First-principles data

Formula, Symmetry, System, Method, Remark, ΔE_f [eV]
LaZn3Si, I4mm, "neutral Zn-on-Si antisite, 25-atom cell, from the pure elements", HSE06, doubtful: it includes the strain energy of another functional's geometry, 0.73